Computed values

- KAcCuO₃ in C2/m, #12: r²SCAN+U Cu–O nearest-neighbor distance 1.94 Å, Ac–O nearest-neighbor distance 2.52 Å, K–O nearest-neighbor distance 2.77 Å
- BaInBi2 in P4/mmm: r²SCAN+rVV10 Ba–In nearest-neighbor distance 3.58 Å, nearest-neighbour Bi–Bi distance 3.58 Å
- Tl₂Au₂ThTe₄ in C2/m, #12: r²SCAN+rVV10 Au–Te nearest-neighbor distance 2.74 Å, Th–Te nearest-neighbor distance 3.14 Å, Tl–Te nearest-neighbor distance 3.35 Å
- PbV₆O₁₁ in C2/m, #12: r²SCAN+U V–O nearest-neighbor distance 1.85 Å, Pb–O nearest-neighbor distance 2.66 Å
- C16H15Br3S2 in P-1: r²SCAN+rVV10 C–H nearest-neighbor distance 1.08 Å, nearest-neighbour C–C distance 1.36 Å, C–S nearest-neighbor distance 1.72 Å, C–Br nearest-neighbor distance 1.86 Å
- Eu2Ni12P7 in P-6: r²SCAN Ni–P nearest-neighbor distance 2.14 Å, Eu–P nearest-neighbor distance 2.88 Å
- ScRe₂O₆ in P2₁/c, #14: r²SCAN Re–O nearest-neighbor distance 1.94 Å, Sc–O nearest-neighbor distance 2.10 Å
- SrCuGaSi2 in I-4m2: r²SCAN nearest-neighbour Si–Si distance 2.39 Å, Cu–Si nearest-neighbor distance 2.51 Å, Ga–Si nearest-neighbor distance 2.51 Å, Sr–Si nearest-neighbor distance 3.26 Å
- Pr(SO₄)Cl in P2₁/c, #14: r²SCAN S–O nearest-neighbor distance 1.45 Å, Pr–O nearest-neighbor distance 2.43 Å, Pr–Cl nearest-neighbor distance 2.90 Å
- CaV₄O₄(PO₄)₄ in P1̄, #2: r²SCAN+U P–O nearest-neighbor distance 1.52 Å, V–O nearest-neighbor distance 1.66 Å, Ca–O nearest-neighbor distance 2.20 Å
- Ir₃Si₂ in P3̄m1, #164: r²SCAN Ir–Si nearest-neighbor distance 2.38 Å
- Ti₁₀Ge₃As₃ in P6̄2m, #189: r²SCAN Ti–As nearest-neighbor distance 2.56 Å, Ti–Ge nearest-neighbor distance 2.56 Å, nearest-neighbour Ti–Ti distance 2.58 Å
- La8RuIr2Pt in P2/m: r²SCAN La–Ru nearest-neighbor distance 2.80 Å, La–Ir nearest-neighbor distance 2.84 Å, La–Pt nearest-neighbor distance 2.92 Å
- C₂₄H₃₈Si₂ in P1̄, #2: r²SCAN+rVV10 C–H nearest-neighbor distance 1.08 Å, nearest-neighbour C–C distance 1.36 Å, Si–C nearest-neighbor distance 1.87 Å
- PbZrSiO₅ in C2/c, #15: r²SCAN Si–O nearest-neighbor distance 1.64 Å, Zr–O nearest-neighbor distance 2.01 Å, Pb–O nearest-neighbor distance 2.31 Å
- C₄H₈Br₂O₂Zn in P2₁/c, #14: r²SCAN+rVV10 H–C nearest-neighbor distance 1.09 Å, C–O nearest-neighbor distance 1.45 Å, Zn–O nearest-neighbor distance 2.04 Å, Zn–Br nearest-neighbor distance 2.31 Å
- LaNiSiN in P4/nmm, #129: r²SCAN Si–N nearest-neighbor distance 1.77 Å, Ni–Si nearest-neighbor distance 2.28 Å, La–N nearest-neighbor distance 2.49 Å
- TlMnGaSe3 in P21/m: r²SCAN+rVV10 Ga–Se nearest-neighbor distance 2.32 Å, Mn–Se nearest-neighbor distance 2.50 Å, Tl–Se nearest-neighbor distance 3.04 Å
- CsSmP₄O₁₂ in P2₁/c, #14: r²SCAN P–O nearest-neighbor distance 1.48 Å, Sm–O nearest-neighbor distance 2.35 Å, Cs–O nearest-neighbor distance 3.08 Å
- Cs₂Lu₇CCl₁₈ in R3̄, #148: r²SCAN+rVV10 Lu–C nearest-neighbor distance 2.47 Å, Lu–Cl nearest-neighbor distance 2.57 Å, Cs–Cl nearest-neighbor distance 3.62 Å
- Tl₂CdGeBr₆ in R3, #146: r²SCAN+rVV10 Cd–Br nearest-neighbor distance 2.73 Å, Ge–Br nearest-neighbor distance 2.74 Å, Tl–Br nearest-neighbor distance 3.29 Å
- BaPdGe₃ in Cmcm, #63: r²SCAN Pd–Ge nearest-neighbor distance 2.55 Å, Ba–Ge nearest-neighbor distance 3.46 Å
- V₂IrGa in Immm, #71: r²SCAN Ir–Ga nearest-neighbor distance 2.56 Å, nearest-neighbour V–V distance 2.56 Å
- Sc₂Au₃Al in P3̄m1, #164: r²SCAN Au–Al nearest-neighbor distance 2.75 Å, Sc–Au nearest-neighbor distance 2.82 Å